Simulation summary

At the isotropic Eliashberg theory in PBEsol level, the technetium hydride TcH in P6₃/mmc shows a superconducting T_c within the isotropic approximation to Eliashberg theory of 0.4 K.
According to isotropic Eliashberg theory in PBEsol, the scandium thallium boride Sc₃TlB in Pm3̄m has a superconducting T_c within the isotropic approximation to Eliashberg theory of 5.7 K.
At the isotropic Eliashberg theory in PBEsol level, intermetallic TaNb₃ in Fm3̄m shows a superconducting T_c within the isotropic approximation to Eliashberg theory of 12.3 K.
According to isotropic Eliashberg theory in r2SCAN, 1T-CoTe₂ has a superconducting T_c within the isotropic approximation to Eliashberg theory of 0.7 K.